First-principles data

[DFT-r2SCAN] Ti3MnRu2Al3 [P-62m]: mean interband ε2 from 800 to 2500 nm = 29
[DFT-r2SCAN] AlPt8La3 [R3m]: mean interband ε2 from 800 to 2500 nm = 34
[DFT-r2SCAN] Mg2Rh3Te [P-3m1]: mean interband ε2 from 800 to 2500 nm = 32
[DFT-r2SCAN] PtRu2W [P4/mmm]: mean interband ε2 from 800 to 2500 nm = 56
[DFT-r2SCAN] AlRu2P [Cmcm]: mean interband ε2 from 800 to 2500 nm = 22
[DFT-r2SCAN] AlCd3Pt4 [P4/mmm]: mean interband ε2 from 800 to 2500 nm = 32
[DFT-r2SCAN] Ti3Au4Al2 [P-3m1]: mean interband ε2 from 800 to 2500 nm = 33
[DFT-r2SCAN] NaGe6As6 [C2/m]: mean interband ε2 from 800 to 2500 nm = 6.4
[DFT-r2SCAN] Zn2Y3Ge4 [C2/m]: mean interband ε2 from 800 to 2500 nm = 33
[DFT-r2SCAN] FeNi3B2 [Fmm2]: mean interband ε2 from 800 to 2500 nm = 38
[DFT-r2SCAN] Ni4Y3B4C3 [I4/mmm]: mean interband ε2 from 800 to 2500 nm = 20
[DFT-r2SCAN] InIrZr [P-62m]: mean interband ε2 from 800 to 2500 nm = 25